Computed values

BiP (space group Pnma) (pressurized to 0.5 GPa) was studied in DFT-HSE06 (remark: doubtful: it includes the strain energy of another functional's geometry), where its enthalpy relative to the C2/m phase equals 77.74 meV/atom.